Relaxed structures from a DFT study of Ru on Nb's site at the 1/2⟨111⟩ edge dislocation in Nb (Im-3m)

They can include metastable forms and reference structures, such as a clean host or a free molecule. Learned potentials proposed many of the starting structures, and made any amorphous part.

The defect in the dipole's cell (Nb413Ru), relaxed in PBEsol with the first 234 atoms held:
414
Lattice="32.6508 0 0 0.5205 27.8185 -2.6723 0 0 8.0168" pbc="T T T"
Nb 6.192 17.789 -1.361
Nb 11.879 22.409 -1.353
Nb 14.924 26.809 -1.356
Nb 11.954 26.943 -1.353
Nb 9.033 27.004 -1.351
Nb 8.995 17.804 -1.336
Nb 11.789 17.762 -1.32
Nb 6.155 22.422 -1.344
Nb 9.017 22.437 -1.348
Nb 3.171 26.859 -1.346
Nb 6.121 26.969 -1.348
Nb 3.302 5.685 -0.053
Nb 6.39 5.885 -0.086
Nb 18.482 0.978 -0.004
Nb 0.581 1.146 -0.026
Nb 15.481 1.141 0.003
Nb 3.584 1.307 -0.032
Nb 12.477 1.31 0.004
Nb 6.557 1.438 -0.029
Nb 9.505 1.443 -0.002
Nb 21.5 5.403 -0.008
Nb 24.36 5.384 -0.013
Nb 27.224 5.407 -0.016
Nb 18.624 5.462 0.002
Nb 30.104 5.469 -0.021
Nb 0.351 5.561 -0.037
Nb 15.724 5.557 0.021
Nb 12.765 5.692 0.037
Nb 16.091 10.279 -0.03
Nb 32.67 10.267 0.012
Nb 2.693 10.448 0
Nb 13.425 10.468 -0.014
Nb 5.356 10.669 -0.003
Nb 10.761 10.688 -0.009
Nb 8.059 10.792 -0.005
Nb 13.566 15.306 0.016
Nb 5.293 15.411 -0.029
Nb 10.831 15.423 0.014
Nb 8.061 15.461 -0.008
Nb 5.227 20.105 -0.019
Nb 8.063 20.132 -0.009
Nb 10.899 20.116 -0.001
Nb 13.72 20.061 -0.001
Nb 13.863 24.626 -0.031
Nb 5.172 24.683 -0.001
Nb 8.065 24.728 -0.011
Nb 10.952 24.707 -0.021
Nb 9.659 5.895 0.06
Nb 4.67 8.166 1.25
Nb 7.227 8.385 1.241
Nb 20.5 3.145 1.339
Nb 23.394 3.094 1.328
Nb 26.281 3.11 1.319
Nb 17.57 3.249 1.349
Nb 29.187 3.184 1.31
Nb 32.135 3.3 1.299
Nb 2.482 3.455 1.286
Nb 5.515 3.633 1.29
Nb 8.533 3.694 1.328
Nb 20.587 7.726 1.312
Nb 23.418 7.691 1.316
Nb 26.255 7.699 1.328
Nb 29.085 7.746 1.334
Nb 17.778 7.8 1.318
Nb 31.895 7.833 1.331
Nb 15.009 7.916 1.344
Nb 2.006 7.959 1.305
Nb 15.299 12.77 1.318
Nb 4.395 12.996 1.317
Nb 12.624 12.958 1.338
Nb 7.131 13.103 1.322
Nb 9.905 13.091 1.343
Nb 4.333 17.747 1.3
Nb 7.125 17.8 1.319
Nb 9.928 17.796 1.343
Nb 4.239 22.39 1.33
Nb 7.11 22.431 1.327
Nb 9.97 22.432 1.323
Nb 12.837 22.391 1.317
Nb 1.178 26.762 1.334
Nb 15.924 26.755 1.314
Nb 4.16 26.903 1.324
Nb 12.938 26.906 1.319
Nb 7.095 26.991 1.324
Nb 10.002 26.994 1.32
Nb 14.587 3.4 1.363
Nb 11.556 3.588 1.361
Nb 12.324 8.103 1.392
Nb 9.76 8.363 1.449
Nb 12.713 17.734 1.354
Nb 1.583 1.199 2.643
Nb 4.579 1.356 2.639
Nb 7.54 1.46 2.65
Nb 31.067 5.497 2.647
Nb 1.327 5.598 2.631
Nb 4.307 5.744 2.611
Nb 7.445 5.911 2.619
Nb 16.988 10.227 2.637
Nb 3.465 15.334 2.638
Nb 6.213 15.436 2.649
Nb 14.843 24.587 2.638
Nb 11.918 24.685 2.648
Nb 31.23 1.042 2.654
Nb 16.484 1.085 2.673
Nb 13.477 1.254 2.675
Nb 10.491 1.409 2.674
Nb 19.585 5.438 2.669
Nb 22.454 5.392 2.662
Nb 25.314 5.388 2.658
Nb 28.182 5.424 2.655
Nb 16.697 5.521 2.687
Nb 13.761 5.641 2.702
Nb 10.708 5.841 2.738
Nb 0.913 10.322 2.68
Nb 14.311 10.4 2.653
Nb 3.578 10.52 2.668
Nb 11.655 10.622 2.663
Nb 6.257 10.727 2.669
Nb 8.96 10.781 2.669
Nb 14.467 15.253 2.684
Nb 11.748 15.392 2.689
Nb 8.987 15.458 2.673
Nb 6.172 20.118 2.656
Nb 9.008 20.131 2.667
Nb 11.842 20.102 2.672
Nb 3.228 24.626 2.676
Nb 6.139 24.705 2.668
Nb 9.026 24.729 2.659
Nb 5.519 8.267 3.889
Nb 21.468 3.121 4.008
Nb 24.356 3.092 3.997
Nb 27.246 3.13 3.988
Nb 18.552 3.208 4.018
Nb 30.165 3.218 3.98
Nb 0.478 3.348 3.967
Nb 15.587 3.345 4.031
Nb 3.492 3.516 3.958
Nb 12.568 3.525 4.036
Nb 6.523 3.672 3.973
Nb 9.539 3.677 4.014
Nb 21.529 7.71 3.985
Nb 24.364 7.689 3.992
Nb 27.2 7.711 4.003
Nb 18.711 7.77 3.987
Nb 30.025 7.771 4.008
Nb 0.172 7.871 3.996
Nb 15.926 7.873 4.006
Nb 2.905 8.016 3.965
Nb 13.208 8.029 4.043
Nb 8.07 8.384 3.988
Nb 2.602 12.876 4
Nb 13.518 12.897 4.004
Nb 5.299 13.046 3.986
Nb 8.057 13.111 4.001
Nb 10.819 13.059 4.019
Nb 13.632 17.699 4.026
Nb 5.261 17.772 3.977
Nb 8.06 17.805 4
Nb 10.86 17.782 4.021
Nb 5.198 22.408 4.001
Nb 8.063 22.436 3.999
Nb 10.923 22.423 3.994
Nb 13.797 22.369 3.985
Nb 2.176 26.812 4.002
Nb 5.144 26.94 3.997
Nb 13.928 26.86 3.991
Nb 8.065 27.003 3.995
Nb 10.976 26.972 3.992
Nb 10.613 8.295 4.126
Nb 17.484 1.03 5.343
Nb 32.231 1.093 5.322
Nb 14.479 1.197 5.348
Nb 2.585 1.254 5.315
Nb 5.571 1.402 5.312
Nb 11.483 1.362 5.349
Nb 8.523 1.462 5.334
Nb 20.543 5.418 5.339
Nb 23.407 5.386 5.333
Nb 26.268 5.395 5.329
Nb 29.142 5.445 5.326
Nb 32.032 5.528 5.313
Nb 2.31 5.639 5.299
Nb 5.342 5.82 5.266
Nb 17.893 10.18 5.306
Nb 15.199 10.337 5.321
Nb 1.804 10.383 5.349
Nb 12.541 10.544 5.335
Nb 4.464 10.599 5.34
Nb 9.86 10.743 5.339
Nb 7.158 10.771 5.339
Nb 4.376 15.377 5.312
Nb 7.136 15.454 5.328
Nb 4.285 20.088 5.324
Nb 7.117 20.128 5.332
Nb 9.954 20.126 5.343
Nb 12.782 20.083 5.344
Nb 4.203 24.656 5.346
Nb 7.102 24.72 5.337
Nb 9.988 24.722 5.328
Nb 12.888 24.658 5.317
Nb 17.661 5.49 5.352
Nb 14.746 5.596 5.37
Nb 11.752 5.76 5.393
Nb 8.58 5.912 5.356
Nb 9.91 15.445 5.353
Nb 12.66 15.353 5.362
Nb 31.147 3.257 6.648
Nb 1.477 3.4 6.634
Nb 4.504 3.579 6.631
Nb 3.794 8.084 6.621
Nb 6.368 8.347 6.551
Nb 22.432 3.104 6.676
Nb 25.318 3.097 6.667
Nb 19.529 3.174 6.687
Nb 28.215 3.155 6.657
Nb 16.581 3.294 6.699
Nb 13.58 3.459 6.709
Nb 10.547 3.64 6.699
Nb 7.53 3.692 6.659
Nb 19.647 7.746 6.658
Nb 22.473 7.699 6.658
Nb 25.31 7.691 6.669
Nb 28.143 7.726 6.677
Nb 16.848 7.834 6.669
Nb 30.961 7.8 6.679
Nb 1.093 7.912 6.66
Nb 14.101 7.968 6.701
Nb 8.903 8.386 6.742
Nb 14.409 12.833 6.669
Nb 3.497 12.938 6.667
Nb 11.725 13.014 6.689
Nb 6.211 13.083 6.66
Nb 8.982 13.107 6.681
Nb 11.458 8.194 6.768
Nb 25.288 17.038 -1.362
Nb 27.985 17.203 -1.365
Nb 30.643 17.421 -1.372
Nb 0.673 17.589 -1.38
Nb 3.41 17.716 -1.377
Nb 23.778 21.894 -1.36
Nb 20.632 22.088 -1.377
Nb 17.658 22.238 -1.373
Nb 14.757 22.341 -1.363
Nb 20.93 26.478 -1.362
Nb 17.927 26.646 -1.361
Nb 22.589 17.125 -1.347
Nb 19.92 17.324 -1.341
Nb 17.256 17.51 -1.327
Nb 14.549 17.658 -1.319
Nb 27.02 21.948 -1.307
Nb 30.093 22.159 -1.33
Nb 33.039 22.283 -1.334
Nb 3.279 22.369 -1.342
Nb 23.896 26.352 -1.35
Nb 26.835 26.388 -1.332
Nb 29.814 26.543 -1.329
Nb 32.822 26.709 -1.335
Nb 21.887 19.589 -0.088
Nb 24.356 0.811 -0.011
Nb 21.444 0.855 -0.007
Nb 27.267 0.862 -0.015
Nb 30.228 0.989 -0.017
Nb 21.573 10.048 -0.037
Nb 24.37 10.017 -0.019
Nb 27.169 10.045 0.006
Nb 18.806 10.14 -0.039
Nb 29.944 10.13 0.016
Nb 24.375 14.713 -0.024
Nb 21.618 14.788 -0.03
Nb 27.139 14.765 -0.007
Nb 29.842 14.928 -0.018
Nb 18.933 14.957 -0.01
Nb 16.261 15.139 0.004
Nb 32.517 15.113 -0.028
Nb 2.559 15.285 -0.036
Nb 24.432 19.389 -0.041
Nb 19.251 19.82 -0.033
Nb 29.546 19.786 0.014
Nb 32.268 19.941 -0.02
Nb 2.407 20.042 -0.026
Nb 16.511 19.961 -0.008
Nb 22.866 24.14 -0.02
Nb 25.873 24.104 0.006
Nb 19.827 24.32 -0.048
Nb 28.896 24.268 0.016
Nb 16.816 24.497 -0.043
Nb 31.92 24.452 0.017
Nb 2.247 24.592 0.006
Nb 26.958 19.529 0.096
Nb 20.69 12.45 1.299
Nb 23.447 12.373 1.307
Nb 26.221 12.383 1.333
Nb 28.971 12.477 1.346
Nb 17.978 12.594 1.307
Nb 31.682 12.631 1.34
Nb 1.711 12.813 1.331
Nb 23.467 17.054 1.321
Nb 26.18 17.095 1.326
Nb 20.805 17.257 1.335
Nb 28.867 17.288 1.308
Nb 18.146 17.453 1.341
Nb 31.535 17.487 1.298
Nb 1.58 17.636 1.293
Nb 21.647 22.014 1.283
Nb 18.633 22.197 1.289
Nb 31.093 22.208 1.349
Nb 1.354 22.316 1.336
Nb 15.718 22.31 1.304
Nb 24.878 26.339 1.329
Nb 21.931 26.419 1.311
Nb 27.819 26.433 1.341
Nb 18.934 26.586 1.311
Nb 30.815 26.6 1.341
Nb 15.455 17.613 1.351
Nb 24.953 21.802 1.393
Nb 28.097 22.049 1.366
Nb 22.504 10.034 2.639
Nb 19.723 10.104 2.632
Nb 22.535 14.756 2.644
Nb 30.735 14.995 2.648
Nb 0.759 15.174 2.641
Nb 22.803 19.531 2.565
Nb 20.154 19.768 2.622
Nb 0.536 19.98 2.649
Nb 3.343 20.067 2.648
Nb 20.839 24.259 2.626
Nb 17.813 24.446 2.626
Nb 22.42 0.827 2.666
Nb 25.323 0.818 2.661
Nb 19.477 0.93 2.668
Nb 28.248 0.9 2.659
Nb 25.303 10.022 2.662
Nb 28.098 10.068 2.684
Nb 30.859 10.173 2.688
Nb 25.298 14.717 2.659
Nb 28.046 14.812 2.666
Nb 19.829 14.904 2.657
Nb 17.153 15.081 2.672
Ru 25.262 19.266 2.676
Nb 27.729 19.63 2.714
Nb 17.439 19.924 2.656
Nb 30.43 19.853 2.669
Nb 14.656 20.031 2.67
Nb 23.876 24.098 2.653
Nb 26.865 24.131 2.69
Nb 29.91 24.335 2.695
Nb 32.922 24.506 2.686
Nb 21.605 12.419 3.971
Nb 24.369 12.367 3.989
Nb 27.141 12.404 4.013
Nb 18.879 12.542 3.974
Nb 29.883 12.519 4.016
Nb 16.192 12.712 3.987
Nb 32.578 12.691 4.008
Nb 24.397 17.059 3.975
Nb 27.112 17.107 3.983
Nb 21.702 17.196 4.001
Nb 19.035 17.398 4.008
Nb 29.758 17.359 3.97
Nb 32.428 17.539 3.967
Nb 16.36 17.563 4.02
Nb 2.495 17.68 3.966
Nb 25.924 21.84 4.029
Nb 22.647 21.981 3.958
Nb 29.101 22.101 4.025
Nb 19.617 22.151 3.959
Nb 32.073 22.249 4.02
Nb 2.319 22.344 4.006
Nb 16.688 22.277 3.973
Nb 22.915 26.382 3.988
Nb 25.851 26.352 4.01
Nb 19.933 26.534 3.982
Nb 28.811 26.481 4.014
Nb 16.924 26.702 3.984
Nb 31.816 26.653 4.01
Nb 23.581 19.468 5.211
Nb 23.39 0.813 5.337
Nb 26.292 0.834 5.33
Nb 20.464 0.889 5.339
Nb 29.234 0.941 5.33
Nb 23.435 10.023 5.317
Nb 26.237 10.029 5.342
Nb 20.644 10.072 5.305
Nb 23.445 14.727 5.32
Nb 26.218 14.732 5.339
Nb 20.723 14.843 5.324
Nb 28.956 14.862 5.336
Nb 18.044 15.02 5.338
Nb 31.627 15.051 5.318
Nb 1.656 15.231 5.311
Nb 21.018 19.687 5.267
Nb 18.343 19.878 5.321
Nb 31.345 19.897 5.33
Nb 1.472 20.012 5.318
Nb 15.584 19.998 5.34
Nb 24.866 24.095 5.339
Nb 21.851 24.194 5.314
Nb 18.819 24.387 5.298
Nb 15.827 24.546 5.307
Nb 29.023 10.094 5.359
Nb 31.767 10.218 5.359
Nb 15.366 15.198 5.353
Nb 26.096 19.414 5.382
Nb 28.649 19.708 5.357
Nb 27.886 24.2 5.36
Nb 30.921 24.396 5.366
Nb 1.263 24.552 5.355
Nb 22.52 12.387 6.646
Nb 19.78 12.491 6.644
Nb 25.296 12.373 6.67
Nb 28.064 12.431 6.69
Nb 30.785 12.572 6.687
Nb 17.084 12.65 6.655
Nb 0.819 12.751 6.679

The defect in the dipole's cell (Nb413Ru), relaxed in PBEsol with the first 234 atoms held:
414
Lattice="32.6508 0 0 0.5205 27.8185 -2.6723 0 0 8.0168" pbc="T T T"
Nb 3.41 17.716 -1.375
Nb 6.192 17.789 -1.361
Nb 11.879 22.409 -1.353
Nb 14.924 26.809 -1.356
Nb 11.954 26.943 -1.353
Nb 9.033 27.004 -1.351
Nb 8.995 17.804 -1.336
Nb 11.789 17.762 -1.32
Nb 3.279 22.367 -1.34
Nb 6.155 22.422 -1.344
Nb 9.017 22.437 -1.348
Nb 32.827 26.71 -1.335
Nb 3.171 26.859 -1.346
Nb 6.121 26.969 -1.348
Nb 3.302 5.685 -0.053
Nb 6.39 5.885 -0.086
Nb 30.233 0.993 -0.014
Nb 0.581 1.146 -0.026
Nb 15.481 1.141 0.003
Nb 3.584 1.307 -0.032
Nb 12.477 1.31 0.004
Nb 6.557 1.438 -0.029
Nb 9.505 1.443 -0.002
Nb 21.5 5.403 -0.008
Nb 24.36 5.384 -0.013
Nb 27.224 5.407 -0.016
Nb 18.624 5.462 0.002
Nb 30.104 5.469 -0.021
Nb 0.351 5.561 -0.037
Nb 15.724 5.557 0.021
Nb 12.765 5.692 0.037
Nb 16.091 10.279 -0.03
Nb 32.67 10.267 0.012
Nb 2.693 10.448 0
Nb 13.425 10.468 -0.014
Nb 5.356 10.669 -0.003
Nb 10.761 10.688 -0.009
Nb 8.059 10.792 -0.005
Nb 2.559 15.285 -0.034
Nb 5.293 15.411 -0.029
Nb 10.831 15.423 0.014
Nb 8.061 15.461 -0.008
Nb 2.405 20.04 -0.023
Nb 5.227 20.105 -0.019
Nb 8.063 20.132 -0.009
Nb 10.899 20.116 -0.001
Nb 2.25 24.59 0.007
Nb 5.172 24.683 -0.001
Nb 8.065 24.728 -0.011
Nb 10.952 24.707 -0.021
Nb 9.659 5.895 0.06
Nb 4.67 8.166 1.25
Nb 7.227 8.385 1.241
Nb 20.5 3.145 1.339
Nb 23.394 3.094 1.328
Nb 26.281 3.11 1.319
Nb 17.57 3.249 1.349
Nb 29.187 3.184 1.31
Nb 32.135 3.3 1.299
Nb 2.482 3.455 1.286
Nb 5.515 3.633 1.29
Nb 8.533 3.694 1.328
Nb 20.587 7.726 1.312
Nb 23.418 7.691 1.316
Nb 26.255 7.699 1.328
Nb 29.085 7.746 1.334
Nb 17.778 7.8 1.318
Nb 31.895 7.833 1.331
Nb 15.009 7.916 1.344
Nb 2.006 7.959 1.305
Nb 1.711 12.812 1.332
Nb 4.395 12.996 1.317
Nb 12.624 12.958 1.338
Nb 7.131 13.103 1.322
Nb 9.905 13.091 1.343
Nb 4.333 17.747 1.3
Nb 7.125 17.8 1.319
Nb 9.928 17.796 1.343
Nb 4.239 22.39 1.33
Nb 7.11 22.431 1.327
Nb 9.97 22.432 1.323
Nb 1.178 26.762 1.334
Nb 4.16 26.903 1.324
Nb 12.938 26.906 1.319
Nb 7.095 26.991 1.324
Nb 10.002 26.994 1.32
Nb 14.587 3.4 1.363
Nb 11.556 3.588 1.361
Nb 12.324 8.103 1.392
Nb 9.76 8.363 1.449
Nb 1.583 1.199 2.643
Nb 4.579 1.356 2.639
Nb 7.54 1.46 2.65
Nb 31.067 5.497 2.647
Nb 1.327 5.598 2.631
Nb 4.307 5.744 2.611
Nb 7.445 5.911 2.619
Nb 3.465 15.334 2.638
Nb 6.213 15.436 2.649
Nb 3.344 20.066 2.65
Nb 11.918 24.685 2.648
Nb 31.23 1.042 2.654
Nb 16.484 1.085 2.673
Nb 13.477 1.254 2.675
Nb 10.491 1.409 2.674
Nb 19.585 5.438 2.669
Nb 22.454 5.392 2.662
Nb 25.314 5.388 2.658
Nb 28.182 5.424 2.655
Nb 16.697 5.521 2.687
Nb 13.761 5.641 2.702
Nb 10.708 5.841 2.738
Nb 30.86 10.171 2.688
Nb 0.913 10.322 2.68
Nb 14.311 10.4 2.653
Nb 3.578 10.52 2.668
Nb 11.655 10.622 2.663
Nb 6.257 10.727 2.669
Nb 8.96 10.781 2.669
Nb 11.748 15.392 2.689
Nb 8.987 15.458 2.673
Nb 6.172 20.118 2.656
Nb 9.008 20.131 2.667
Nb 11.842 20.102 2.672
Nb 3.228 24.626 2.676
Nb 6.139 24.705 2.668
Nb 9.026 24.729 2.659
Nb 5.519 8.267 3.889
Nb 21.468 3.121 4.008
Nb 24.356 3.092 3.997
Nb 27.246 3.13 3.988
Nb 18.552 3.208 4.018
Nb 30.165 3.218 3.98
Nb 0.478 3.348 3.967
Nb 15.587 3.345 4.031
Nb 3.492 3.516 3.958
Nb 12.568 3.525 4.036
Nb 6.523 3.672 3.973
Nb 9.539 3.677 4.014
Nb 21.529 7.71 3.985
Nb 24.364 7.689 3.992
Nb 27.2 7.711 4.003
Nb 18.711 7.77 3.987
Nb 30.025 7.771 4.008
Nb 0.172 7.871 3.996
Nb 15.926 7.873 4.006
Nb 2.905 8.016 3.965
Nb 13.208 8.029 4.043
Nb 8.07 8.384 3.988
Nb 2.602 12.876 4
Nb 13.518 12.897 4.004
Nb 5.299 13.046 3.986
Nb 8.057 13.111 4.001
Nb 10.819 13.059 4.019
Nb 2.492 17.678 3.969
Nb 5.261 17.772 3.977
Nb 8.06 17.805 4
Nb 10.86 17.782 4.021
Nb 2.317 22.342 4.008
Nb 5.198 22.408 4.001
Nb 8.063 22.436 3.999
Nb 10.923 22.423 3.994
Nb 2.176 26.812 4.002
Nb 5.144 26.94 3.997
Nb 13.928 26.86 3.991
Nb 8.065 27.003 3.995
Nb 10.976 26.972 3.992
Nb 10.613 8.295 4.126
Nb 29.24 0.946 5.333
Nb 32.231 1.093 5.322
Nb 14.479 1.197 5.348
Nb 2.585 1.254 5.315
Nb 5.571 1.402 5.312
Nb 11.483 1.362 5.349
Nb 8.523 1.462 5.334
Nb 20.543 5.418 5.339
Nb 23.407 5.386 5.333
Nb 26.268 5.395 5.329
Nb 29.142 5.445 5.326
Nb 32.032 5.528 5.313
Nb 2.31 5.639 5.299
Nb 5.342 5.82 5.266
Nb 15.199 10.337 5.321
Nb 1.804 10.383 5.349
Nb 12.541 10.544 5.335
Nb 4.464 10.599 5.34
Nb 9.86 10.743 5.339
Nb 7.158 10.771 5.339
Nb 1.658 15.23 5.313
Nb 4.376 15.377 5.312
Nb 7.136 15.454 5.328
Nb 4.285 20.088 5.324
Nb 7.117 20.128 5.332
Nb 9.954 20.126 5.343
Nb 4.203 24.656 5.346
Nb 7.102 24.72 5.337
Nb 9.988 24.722 5.328
Nb 12.888 24.658 5.317
Nb 17.661 5.49 5.352
Nb 14.746 5.596 5.37
Nb 11.752 5.76 5.393
Nb 8.58 5.912 5.356
Nb 31.768 10.217 5.36
Nb 9.91 15.445 5.353
Nb 12.66 15.353 5.362
Nb 1.266 24.55 5.356
Nb 31.147 3.257 6.648
Nb 1.477 3.4 6.634
Nb 4.504 3.579 6.631
Nb 3.794 8.084 6.621
Nb 6.368 8.347 6.551
Nb 22.432 3.104 6.676
Nb 25.318 3.097 6.667
Nb 19.529 3.174 6.687
Nb 28.215 3.155 6.657
Nb 16.581 3.294 6.699
Nb 13.58 3.459 6.709
Nb 10.547 3.64 6.699
Nb 7.53 3.692 6.659
Nb 19.647 7.746 6.658
Nb 22.473 7.699 6.658
Nb 25.31 7.691 6.669
Nb 28.143 7.726 6.677
Nb 16.848 7.834 6.669
Nb 30.961 7.8 6.679
Nb 1.093 7.912 6.66
Nb 14.101 7.968 6.701
Nb 8.903 8.386 6.742
Nb 0.82 12.751 6.68
Nb 3.497 12.938 6.667
Nb 11.725 13.014 6.689
Nb 6.211 13.083 6.66
Nb 8.982 13.107 6.681
Nb 11.458 8.194 6.768
Nb 25.298 17.048 -1.358
Nb 22.586 17.113 -1.363
Nb 27.966 17.23 -1.368
Nb 30.629 17.426 -1.37
Nb 0.671 17.588 -1.377
Nb 23.788 21.808 -1.437
Nb 20.656 22.075 -1.397
Nb 17.666 22.239 -1.377
Nb 14.759 22.346 -1.362
Nb 20.939 26.459 -1.356
Nb 17.937 26.639 -1.36
Nb 19.906 17.313 -1.342
Nb 17.241 17.512 -1.328
Nb 14.545 17.659 -1.317
Nb 27.097 21.986 -1.305
Nb 30.122 22.167 -1.314
Nb 33.042 22.279 -1.33
Nb 23.886 26.343 -1.346
Nb 26.83 26.4 -1.326
Nb 29.818 26.55 -1.328
Nb 21.823 19.556 -0.13
Nb 21.441 0.849 -0.001
Nb 24.347 0.81 -0.008
Nb 27.266 0.869 -0.011
Nb 18.488 0.972 -0.002
Nb 21.575 10.049 -0.039
Nb 24.372 10.018 -0.018
Nb 27.172 10.044 0.004
Nb 18.807 10.138 -0.042
Nb 29.944 10.131 0.014
Nb 24.381 14.715 -0.014
Nb 21.623 14.781 -0.029
Nb 27.143 14.774 -0.006
Nb 18.926 14.949 -0.014
Nb 29.835 14.935 -0.02
Nb 16.254 15.136 0.003
Nb 32.511 15.115 -0.028
Nb 13.565 15.306 0.017
Nb 24.352 19.391 -0.01
Nb 19.229 19.816 -0.046
Nb 29.524 19.79 0.006
Nb 32.26 19.934 -0.018
Nb 16.503 19.968 -0.008
Nb 13.717 20.064 0.001
Nb 22.881 24.117 -0.03
Nb 25.886 24.126 -0.003
Nb 19.856 24.3 -0.04
Nb 28.923 24.287 0.025
Nb 16.834 24.491 -0.042
Nb 31.937 24.459 0.02
Nb 13.865 24.628 -0.03
Nb 26.898 19.557 0.063
Nb 20.69 12.442 1.293
Nb 23.453 12.377 1.309
Nb 26.229 12.382 1.333
Nb 28.975 12.477 1.341
Nb 17.977 12.588 1.303
Nb 31.682 12.632 1.339
Nb 15.299 12.769 1.318
Nb 23.477 17.047 1.327
Nb 26.178 17.109 1.314
Nb 20.786 17.228 1.33
Nb 28.853 17.296 1.31
Nb 18.131 17.446 1.341
Nb 31.521 17.483 1.299
Nb 1.576 17.634 1.295
Nb 24.955 21.888 1.322
Nb 21.723 21.974 1.276
Nb 18.663 22.19 1.301
Nb 31.099 22.208 1.347
Nb 1.355 22.311 1.338
Nb 15.723 22.314 1.307
Nb 12.837 22.394 1.318
Nb 24.868 26.347 1.333
Nb 21.925 26.408 1.316
Nb 27.828 26.452 1.347
Nb 18.939 26.58 1.311
Nb 30.825 26.607 1.342
Nb 15.929 26.754 1.314
Nb 15.452 17.614 1.353
Nb 12.712 17.734 1.355
Nb 28.117 22.058 1.355
Nb 22.507 10.031 2.639
Nb 19.725 10.1 2.63
Nb 16.99 10.228 2.637
Nb 22.541 14.742 2.641
Nb 19.811 14.881 2.647
Nb 30.726 14.997 2.65
Nb 0.756 15.174 2.642
Nb 22.682 19.433 2.594
Nb 20.127 19.739 2.628
Nb 20.865 24.229 2.633
Nb 17.832 24.433 2.626
Nb 14.846 24.59 2.638
Nb 22.413 0.827 2.669
Nb 25.316 0.818 2.663
Nb 19.478 0.926 2.669
Nb 28.249 0.905 2.66
Nb 25.307 10.022 2.663
Nb 28.101 10.067 2.682
Nb 25.312 14.723 2.659
Nb 28.041 14.825 2.66
Nb 17.143 15.074 2.671
Nb 14.466 15.253 2.685
Nb 27.763 19.653 2.726
Nb 30.43 19.85 2.669
Nb 17.425 19.924 2.657
Nb 0.537 19.972 2.651
Nb 14.65 20.036 2.673
Nb 23.886 24.1 2.654
Nb 26.901 24.172 2.682
Nb 29.932 24.351 2.696
Nb 32.929 24.507 2.686
Nb 25.199 19.462 2.761
Nb 22.811 21.859 3.949
Nb 21.609 12.412 3.967
Nb 24.378 12.368 3.989
Nb 27.145 12.412 4.009
Nb 18.876 12.534 3.971
Nb 29.88 12.526 4.015
Nb 16.189 12.709 3.987
Nb 32.575 12.693 4.009
Nb 21.657 17.128 3.996
Nb 24.367 17.061 4.006
Nb 27.066 17.175 3.981
Nb 19.014 17.385 4.014
Nb 29.74 17.371 3.98
Nb 32.417 17.538 3.969
Nb 16.347 17.563 4.021
Nb 13.628 17.701 4.027
Nb 26.101 21.963 4.031
Nb 19.653 22.131 3.962
Nb 29.136 22.122 4.032
Nb 32.071 22.247 4.018
Nb 16.687 22.28 3.97
Nb 13.794 22.372 3.986
Nb 22.912 26.365 3.989
Nb 25.848 26.369 4.013
Nb 19.945 26.513 3.986
Nb 28.823 26.502 4.019
Nb 16.935 26.695 3.987
Nb 31.827 26.66 4.013
Nb 23.382 0.814 5.34
Nb 26.289 0.84 5.335
Nb 20.463 0.882 5.343
Nb 17.489 1.026 5.345
Nb 23.439 10.024 5.318
Nb 26.24 10.031 5.343
Nb 20.649 10.073 5.303
Nb 17.895 10.182 5.306
Nb 23.459 14.723 5.32
Nb 26.224 14.748 5.335
Nb 20.718 14.83 5.316
Nb 28.938 14.883 5.328
Nb 18.034 15.017 5.339
Nb 31.618 15.058 5.318
Ru 23.517 19.282 5.295
Nb 21.045 19.659 5.271
Nb 18.34 19.881 5.317
Nb 31.331 19.896 5.335
Nb 1.466 20.007 5.322
Nb 15.584 20.006 5.341
Nb 12.782 20.085 5.345
Nb 24.878 24.094 5.341
Nb 21.887 24.153 5.302
Nb 18.841 24.37 5.298
Nb 15.834 24.544 5.307
Nb 29.025 10.098 5.357
Nb 15.362 15.197 5.353
Nb 25.978 19.511 5.418
Nb 28.622 19.737 5.368
Nb 27.911 24.23 5.37
Nb 30.938 24.41 5.368
Nb 22.529 12.389 6.647
Nb 19.785 12.491 6.639
Nb 25.301 12.371 6.671
Nb 28.063 12.439 6.683
Nb 17.083 12.649 6.653
Nb 30.784 12.577 6.685
Nb 14.41 12.833 6.669
